Relaxed structures from a DFT study of the step N2H4 → NH2* + NH2* (N2H4 dissociates at its N-N bond) on bare Ir(111)

They can include metastable forms, forms that only their symmetry keeps from distorting, and reference structures, such as a clean host or a free molecule. Many lattices were held, and may come from another functional. Learned potentials proposed many of the starting structures, and made any amorphous part.

A slab (4 H, 64 Ir and 2 N atoms), relaxed in r2SCAN+rVV10 with the first 32 atoms held:
70
Lattice="10.8437 0 0 -5.4218 9.3909 0 0 0 19" pbc="T T F"
Ir 0 1.565 4.75
Ir 2.711 1.565 4.75
Ir 5.422 1.565 4.75
Ir 8.133 1.565 4.75
Ir -1.355 3.913 4.75
Ir 1.355 3.913 4.75
Ir 4.066 3.913 4.75
Ir 6.777 3.913 4.75
Ir -2.711 6.261 4.75
Ir 0 6.261 4.75
Ir 2.711 6.261 4.75
Ir 5.422 6.261 4.75
Ir -4.066 8.608 4.75
Ir -1.355 8.608 4.75
Ir 1.355 8.608 4.75
Ir 4.066 8.608 4.75
Ir 1.355 0.783 6.963
Ir 4.066 0.783 6.963
Ir 6.777 0.783 6.963
Ir 9.488 0.783 6.963
Ir 0 3.13 6.963
Ir 2.711 3.13 6.963
Ir 5.422 3.13 6.963
Ir 8.133 3.13 6.963
Ir -1.356 5.478 6.963
Ir 1.355 5.478 6.963
Ir 4.066 5.478 6.963
Ir 6.777 5.478 6.963
Ir -2.711 7.826 6.963
Ir 0 7.826 6.963
Ir 2.711 7.826 6.963
Ir 5.422 7.826 6.963
Ir 8.139 0.002 9.149
Ir -1.35 7.031 9.143
Ir 1.362 7.039 9.139
Ir 4.074 7.03 9.146
Ir 6.784 7.02 9.146
Ir -5.416 9.386 9.136
Ir -2.707 9.386 9.137
Ir 5.426 0.003 9.151
Ir 6.783 2.343 9.157
Ir -1.344 2.35 9.167
Ir 1.361 2.354 9.159
Ir 4.065 2.352 9.163
Ir -2.691 4.676 9.192
Ir 0.021 4.684 9.188
Ir 2.698 4.68 9.192
Ir 5.411 4.674 9.19
Ir 0.011 1.496 11.31
Ir 2.714 1.496 11.313
Ir 5.432 1.553 11.349
Ir 8.13 1.556 11.346
Ir 6.781 3.903 11.346
Ir -2.715 6.273 11.339
Ir -0.001 6.341 11.32
Ir 2.707 6.337 11.318
Ir 5.428 6.269 11.335
Ir -4.065 8.589 11.332
Ir -1.359 8.61 11.331
Ir 1.361 8.629 11.336
Ir 4.077 8.608 11.337
Ir -1.339 3.915 11.415
Ir 4.06 3.918 11.417
Ir 1.359 3.943 11.667
N -0.173 3.895 13.115
N 2.892 3.895 13.114
H -0.2 3.054 13.685
H 2.919 3.054 13.684
H -0.22 4.726 13.697
H 2.939 4.726 13.697

A slab (4 H, 64 Ir and 2 N atoms), relaxed in rev-vdW-DF2 with the first 32 atoms held:
70
Lattice="10.8437 0 0 -5.4218 9.3909 0 0 0 19" pbc="T T F"
Ir 0 1.565 4.75
Ir 2.711 1.565 4.75
Ir 5.422 1.565 4.75
Ir 8.133 1.565 4.75
Ir -1.355 3.913 4.75
Ir 1.355 3.913 4.75
Ir 4.066 3.913 4.75
Ir 6.777 3.913 4.75
Ir -2.711 6.261 4.75
Ir 0 6.261 4.75
Ir 2.711 6.261 4.75
Ir 5.422 6.261 4.75
Ir -4.066 8.608 4.75
Ir -1.355 8.608 4.75
Ir 1.355 8.608 4.75
Ir 4.066 8.608 4.75
Ir 1.355 0.783 6.963
Ir 4.066 0.783 6.963
Ir 6.777 0.783 6.963
Ir 9.488 0.783 6.963
Ir 0 3.13 6.963
Ir 2.711 3.13 6.963
Ir 5.422 3.13 6.963
Ir 8.133 3.13 6.963
Ir -1.356 5.478 6.963
Ir 1.355 5.478 6.963
Ir 4.066 5.478 6.963
Ir 6.777 5.478 6.963
Ir -2.711 7.826 6.963
Ir 0 7.826 6.963
Ir 2.711 7.826 6.963
Ir 5.422 7.826 6.963
Ir 5.425 0.003 9.167
Ir 8.138 0.003 9.166
Ir 6.782 2.343 9.172
Ir -1.345 2.351 9.182
Ir 1.36 2.356 9.177
Ir 4.065 2.353 9.178
Ir -2.692 4.677 9.207
Ir 0.02 4.685 9.204
Ir 2.698 4.682 9.206
Ir 5.411 4.676 9.205
Ir -1.351 7.033 9.158
Ir 1.362 7.041 9.153
Ir 4.074 7.032 9.161
Ir 6.784 7.022 9.161
Ir -5.417 9.386 9.153
Ir -2.708 9.386 9.153
Ir 0.01 1.501 11.339
Ir 2.713 1.501 11.342
Ir -0.001 6.337 11.347
Ir 2.706 6.333 11.345
Ir 5.431 1.555 11.378
Ir 8.129 1.558 11.374
Ir -1.342 3.915 11.44
Ir 4.06 3.918 11.441
Ir 6.78 3.905 11.373
Ir -2.715 6.273 11.369
Ir 5.427 6.269 11.365
Ir -4.066 8.59 11.361
Ir -1.36 8.611 11.361
Ir 1.359 8.628 11.366
Ir 4.075 8.608 11.367
Ir 1.358 3.938 11.693
N 2.896 3.9 13.149
N -0.179 3.898 13.15
H -0.208 3.049 13.726
H 2.926 3.051 13.724
H -0.227 4.739 13.736
H 2.944 4.741 13.735

A slab (4 H, 64 Ir and 2 N atoms), relaxed in PBEsol with the first 32 atoms held:
70
Lattice="10.8437 0 0 -5.4218 9.3909 0 0 0 19" pbc="T T F"
Ir 0 1.565 4.75
Ir 2.711 1.565 4.75
Ir 5.422 1.565 4.75
Ir 8.133 1.565 4.75
Ir -1.355 3.913 4.75
Ir 1.355 3.913 4.75
Ir 4.066 3.913 4.75
Ir 6.777 3.913 4.75
Ir -2.711 6.261 4.75
Ir 0 6.261 4.75
Ir 2.711 6.261 4.75
Ir 5.422 6.261 4.75
Ir -4.066 8.608 4.75
Ir -1.355 8.608 4.75
Ir 1.355 8.608 4.75
Ir 4.066 8.608 4.75
Ir 1.355 0.783 6.963
Ir 4.066 0.783 6.963
Ir 6.777 0.783 6.963
Ir 9.488 0.783 6.963
Ir 0 3.13 6.963
Ir 2.711 3.13 6.963
Ir 5.422 3.13 6.963
Ir 8.133 3.13 6.963
Ir -1.356 5.478 6.963
Ir 1.355 5.478 6.963
Ir 4.066 5.478 6.963
Ir 6.777 5.478 6.963
Ir -2.711 7.826 6.963
Ir 0 7.826 6.963
Ir 2.711 7.826 6.963
Ir 5.422 7.826 6.963
Ir 5.425 0.003 9.138
Ir 8.138 0.003 9.137
Ir 6.781 2.343 9.144
Ir -1.352 7.033 9.13
Ir 1.361 7.042 9.126
Ir 4.074 7.031 9.133
Ir 6.783 7.021 9.133
Ir -5.417 9.386 9.125
Ir -2.708 9.386 9.125
Ir -1.345 2.351 9.155
Ir 1.36 2.358 9.152
Ir 4.064 2.353 9.152
Ir -2.692 4.677 9.175
Ir 0.019 4.686 9.171
Ir 2.698 4.683 9.174
Ir 5.41 4.676 9.173
Ir 0.009 1.493 11.289
Ir 2.716 1.493 11.292
Ir 5.433 1.553 11.323
Ir 8.129 1.556 11.319
Ir 6.781 3.903 11.318
Ir -2.715 6.272 11.314
Ir -0.002 6.339 11.296
Ir 2.707 6.335 11.293
Ir 5.428 6.267 11.31
Ir -4.066 8.588 11.306
Ir -1.359 8.608 11.305
Ir 1.359 8.626 11.31
Ir 4.075 8.606 11.31
Ir -1.341 3.913 11.382
Ir 4.06 3.916 11.382
Ir 1.359 3.935 11.613
N -0.162 3.895 13.059
N 2.881 3.897 13.058
H -0.19 3.044 13.632
H 2.907 3.046 13.631
H -0.207 4.739 13.641
H 2.925 4.741 13.64
